When rs-GaN with 4.17 cation% Be and 4.17 cation% Si (fully relaxed Ga44Be2Si2N48 supercell, one special quasi-random structure) is calculated with r2SCAN+rVV10, the effective coordination number (ECN) of N is 5.6 and the mean N bond length is 2.070 Å.
When an Er dopant on a Cd site in greenockite (CdS) (optimal growth conditions for doping, Er at -3.6 eV and Cd at 0 eV on a chemical-potential scale where the pure elements are 0) is calculated with r2SCAN+rVV10 with HSE06 band edges (remark: the guest's 4f shell is frozen; not checked against measurements), the formation energy E_f of the defect with charge +1 for a Fermi level at the top of the valence band is -0.85 eV and the defect formation energy at mid-gap is 0.26 eV.